We ran ωB97M-V//r²SCAN+rVV10 with a CCSD(T) cluster correction on the reaction H* + H* → H2(g) (recombinative desorption) with one atom from each of two neighbouring top atoms that aren't dimerised (SiH-H and SiH-H) on Si(001)-(2×1):H at an in-plane strain of −3.0% (surface cell area 2.22 nm²) (remark: not checked against measurements) and found that its energy of reaction to the separated products is 0.20 eV, its reaction energy with products still adsorbed is 0.15 eV and its desorption energy of the gaseous product is 0.05 eV. We ran RPBE//rev-vdW-DF2 on the reaction Ni(Me-amd)2* → Ni(Me-amd)* + Me-amd* on Ni/Si-terminated NiSi(111) (Me-amd: N,N'-dimethylacetamidinate) (remark: this method puts whole depositions too far uphill) and found that its reaction energy at infinite separation of the adsorbed species is -1.64 eV.